First-principles data

formula & space group & method & remark & ω_max(Γ) [cm-1] \\
\hline
SrMg2Ag2Sn2 & R-3m & DFT (PBEsol) & without LO-TO splitting & 242 \\
Y3GeTe2 & Immm & DFT (PBEsol) & without LO-TO splitting & 208 \\
YScAu2Ge2 & P3m1 & PET-MAD-S 1.6 (machine-learned potential) & without LO-TO splitting & 226 \\
Pd5Sn2 & Ibam & DFT (PBEsol) & without LO-TO splitting & 229 \\
Mg2YAu & Cmcm & DFT (PBEsol) & without LO-TO splitting & 266 \\
ScSbTe & Pnma & PET-OMAD-S (machine-learned potential) & without LO-TO splitting & 232 \\
C14 Mg2Lu & - & PET-OMAD-S (machine-learned potential) & without LO-TO splitting & 339 \\
BaOsFeO6 & P312 & DFT (PBEsol) & doubtful; without LO-TO splitting & 690 \\
Pb5SSe2Te2 & Immm & DFT (PBEsol) & without LO-TO splitting & 179 \\
La6P5S & C2/m & MACE-MPA-0 (machine-learned potential) & without LO-TO splitting & 259 \\
Sc4Ru2ZnGa & R-3m & DFT (PBEsol) & without LO-TO splitting & 254 \\
La2Pd6In & P-3m1 & DFT (PBEsol) & without LO-TO splitting & 236 \\